DFT results

Compound & System & Method & Remark & Impurity segregation energy with respect to a substitutional lattice site in bulk NiSi$_2$ (negative if bound) [eV] \\
\hline
Al_Ni at the NiSi$_2$(111) (Si-terminated)/TiN(111) (Ti-terminated) coincidence interface & substitutional solute on the Ni sublattice at 1.7 Å from the interfacial plane, 0.88 nm² per solute, 7:12 supercell matching, rotation 10.9°, in-plane strain in TiN of -2.8% and -2.8% & r2SCAN meta-GGA & not checked against measurements; an idealized interface, with no sites tried inside the TiN & -0.49 \\